Within HSEsol, Cs4RbAgO2Se (space group P4/mmm) is found to have a calculated energy gap of 2.2 eV.

Co3IrN (space group Pm-3m) was studied in DFT-PBEsol, where its calculated energy gap equals 0.0 eV.